First-principles data

When the reaction Si-O + H2 → Si-H + H-O of one molecule with one Si-O bond in amorphous-phase Al₂SiO₅ (at one 1.61 Å bond picked for a low product, with the attacked Si bonded to 4 O, and the leaving O to 1 Si and 1 Al at an angle of 113° to the bond) is calculated with r2SCAN on r2SCAN+rVV10 geometries (remark: not checked against measurements; a learned potential made the glass; other bonds change too; the search is unsure in glasses with a metal), the energy of the pre-reaction complex relative to the gas-phase molecule and the bare glass is -0.07 eV. We ran rev-vdW-DF2 on r2SCAN+rVV10 geometries on the reaction Hf-O + H2 → Hf-H + H-O of one molecule with one Hf-O bond in amorphous Hf2Si2O5N2 (at one 2.17 Å bond picked as typical, with the attacked Hf bonded to 6 O and 1 N, and the leaving O to 1 Si and 2 Hf at angles of 98° and 121° to the bond) (remark: not checked against measurements; a learned potential made the glass; the search is unsure in glasses with a metal) and found that its energy of the pre-reaction complex relative to the gas-phase molecule and the bare glass is 0.34 eV. When the reaction Ge-Se + H2O → Ge-OH + H-Se of one molecule with one Ge-Se bond in amorphous-phase GeSe₂ (at one 2.36 Å bond picked as typical, with the attacked Ge bonded to 4 Se, and the leaving Se to 2 Ge at an angle of 95° to the bond) is calculated with rev-vdW-DF2 on r2SCAN+rVV10 geometries (remark: not checked against measurements; a learned potential made the glass), the energy of the pre-reaction complex relative to the gas-phase molecule and the bare glass is -0.39 eV. We ran rev-vdW-DF2 on r2SCAN+rVV10 geometries on the reaction Sn-O + NH3 → Sn-NH2 + H-O of one molecule with one Sn-O bond in amorphous-phase ZnSnO₃ (at one 2.03 Å bond picked as typical, with the attacked Sn bonded to 6 O, and the leaving O to 1 Zn and 2 Sn at angles of 106° and 128° to the bond) (remark: not checked against measurements; a learned potential made the glass; other bonds change too; the search is unsure in glasses with a metal; the energy may include a settling of the glass) and found that its energy of the pre-reaction complex relative to the gas-phase molecule and the bare glass is 1.47 eV. When the reaction Ca-O + H2 → Ca-H + H-O of one molecule with one Ca-O bond in amorphous-phase CaMgSi₂O₆ (at one 2.33 Å bond picked as typical, with the attacked Ca bonded to 8 O, and the leaving O to 1 Si, 1 Mg and 2 Ca at angles of 84°, 91° and 140° to the bond) is calculated with r2SCAN on r2SCAN+rVV10 geometries (remark: not checked against measurements; a learned potential made the glass; the search is unsure in glasses with a metal), the energy of the pre-reaction complex relative to the gas-phase molecule and the bare glass is 0.65 eV. We ran rev-vdW-DF2 on r2SCAN+rVV10 geometries on the reaction P-O + HCl → P-Cl + H-O of one molecule with one P-O bond in B/P co-doped amorphous silica (3 B and 2 P per 14 Si, Si₂₈B₆P₄O₇₅ supercell) (at one 1.57 Å bond picked as typical, with the attacked P bonded to 4 O, and the leaving O to 1 P and 1 Si at an angle of 123° to the bond) (remark: not checked against measurements; the glass is a bond-switching model) and found that its energy of the pre-reaction complex relative to the gas-phase molecule and the bare glass is -0.43 eV. We ran r2SCAN on r2SCAN+rVV10 geometries on the reaction As-As + HCl → As-Cl + H-As of one molecule with one As-As bond in amorphous As2Se3 (at one 2.5 Å bond picked as typical, with the attacked As bonded to 2 Se and 1 As, and the leaving As to 2 Se and 1 As at angles of 89° and 101° to the bond) (remark: not checked against measurements; a learned potential made the glass) and found that its energy of the pre-reaction complex relative to the gas-phase molecule and the bare glass is 0.48 eV. We ran PBE0-D3(BJ) on r2SCAN+rVV10 geometries on the reaction Ge-Se + H2O → Ge-OH + H-Se of one molecule with one Ge-Se bond in amorphous-phase GeSe (at one 2.52 Å bond picked for a low transition state, with the attacked Ge bonded to 3 Se, and the leaving Se to 2 Ge at an angle of 89° to the bond) (remark: not checked against measurements; a learned potential made the glass) and found that its energy of the pre-reaction complex relative to the gas-phase molecule and the bare glass is -0.37 eV.